Computed values

Nb3Co3C [Fd-3m] | DFT (PBEsol) | calculated density 8.85 g/cm^3 | E_hull (compound itself excluded from the hull) 31 meV/atom | electronic density of states at the Fermi level N(EF) 0.86 per eV per atom
HP-bismuth sesquioxide | DD-RSH-CAM with spin-orbit coupling | offset of the lowest direct gap above the band gap calculated with DD-RSH-CAM 0.00 eV
Rb2NiO2 [#139] | r2SCAN meta-GGA | shear modulus G 13 GPa | Young modulus 34 GPa
half-Heusler ZrIrAs [#216] | TASK | calculated Eg,dir^TASK − Eg,fund^TASK 0.00 eV